[HSE06 on r2SCAN geometries] Be-doped 3C-SiC (F-43m) with 3.12% of the C sites substituted (1.5×10²¹ cm⁻³), neutral dopants in a periodic supercell, lattice constants fixed at the undoped r2SCAN values, -42m site symmetry, without SOC (remark: not checked against measurements; another form is close in energy, and other methods may prefer it): total spin moment per impurity = 2 μ_B, magnetic moment of the beryllium atom = 0.42 μ_B, magnetic moment on the atoms neighboring Be = 0.42 μ_B
[TASK on r2SCAN geometries] InP (F-43m) with Sn on 1.56% of the P sites (3.1×10²⁰ cm⁻³), periodic array of neutral dopants, at the undoped r2SCAN+rVV10 lattice, no spin-orbit coupling (remark: not checked against measurements; its carriers are neither clearly free nor bound): total spin moment per impurity = 0.87 μ_B, magnetic moment of the tin atom = 0.17 μ_B, magnetic moment on the atoms neighboring Sn = 0.08 μ_B